{"formula": "HgZnS2", "sg": "P3m1", "case": "+3% uniaxial strain along [11-20], other dimensions held", "xc": "Stillinger-Weber (force field)", "strain energy per atom [meV/atom]": 7.950, "longitudinal stress in uniaxial tension (+) or compression (−) [GPa]": 3.745}
{"formula": "Ba2SrTi3O9", "sg": "Cmmm", "case": "+1.2% uniaxial strain along [100]", "xc": "DFT-r2SCAN", "strain energy per atom [meV/atom]": 1.529, "longitudinal stress in uniaxial tension (+) or compression (−) [GPa]": 3.514}
{"formula": "AgCuMn2Sb2", "sg": "P-4m2", "case": "+1.5% biaxial strain in the (001) plane", "xc": "MACE-MPA-0 (machine-learned potential)", "strain energy per atom [meV/atom]": 1.648, "average in-plane stress (tensile positive) [GPa]": 0.911}
{"formula": "MgZnO2", "sg": "Pmc21", "case": "+1.6% uniaxial strain along [100], other dimensions held", "xc": "rigid-ion Morse (force field)", "strain energy per atom [meV/atom]": 1.766, "longitudinal stress in uniaxial tension (+) or compression (−) [GPa]": 2.953}
{"formula": "Sn2S3Se", "sg": "P3m1", "case": "+1% biaxial strain in the (0001) plane, other dimensions held", "xc": "PBEsol+D3(BJ)", "strain energy per atom [meV/atom]": 1.894, "average in-plane stress (tensile positive) [GPa]": 1.609}
{"formula": "Cu2NiSn", "sg": "Amm2", "case": "+2.25% uniaxial strain along [100]", "xc": "PET-OMAD-S (machine-learned potential)", "strain energy per atom [meV/atom]": 2.888, "longitudinal stress in uniaxial tension (+) or compression (−) [GPa]": 2.974}
{"formula": "MgHgZnTe3", "sg": "P3m1", "case": "-4.5% biaxial strain in the (0001) plane, other dimensions held", "xc": "MACE-MPA-0 (machine-learned potential)", "strain energy per atom [meV/atom]": 43.54, "average in-plane stress (tensile positive) [GPa]": -5.091}
{"formula": "PtNiGeSi", "sg": "Pmn21", "case": "+2.25% biaxial strain in the (100) plane, other dimensions held", "xc": "MACE-MPA-0 (machine-learned potential)", "strain energy per atom [meV/atom]": 13.26, "average in-plane stress (tensile positive) [GPa]": 6.112}
{"formula": "beta-Zn2V2O7", "sg": "C2/m", "case": "-3.6% uniaxial strain along [100]", "xc": "DFT-PBEsol", "strain energy per atom [meV/atom]": 4.508, "longitudinal stress in uniaxial tension (+) or compression (−) [GPa]": -3.516}
{"formula": "Ga2AlAs3", "sg": "Imm2", "case": "-2% biaxial strain in the (001) plane", "xc": "PET-OMAD-S+D3(BJ) (machine-learned potential)", "strain energy per atom [meV/atom]": 5.685, "average in-plane stress (tensile positive) [GPa]": -2.117}
{"formula": "Ti2TaVS8", "sg": "Cmm2", "case": "+1% biaxial strain in the (100) plane", "xc": "MACE-MPA-0 (machine-learned potential)", "strain energy per atom [meV/atom]": 2.000, "average in-plane stress (tensile positive) [GPa]": 1.613}
{"formula": "Pt4Pd2GeSi2", "sg": "Immm", "case": "+3% uniaxial strain along [010]", "xc": "PET-OMat-S (machine-learned potential)", "strain energy per atom [meV/atom]": 4.481, "longitudinal stress in uniaxial tension (+) or compression (−) [GPa]": 3.026}